Simulation summary

| formula | symmetry | case | functional | m_e* [m_0] |
|---|---|---|---|---|
| beta-GaS | P63/mmc | sheet, 2 layers | PBE+D3(BJ) | 0.52 |
| Ge1 O8 Si1 Sn2 | Pmmm | - | DFT (PBEsol) | 0.22 |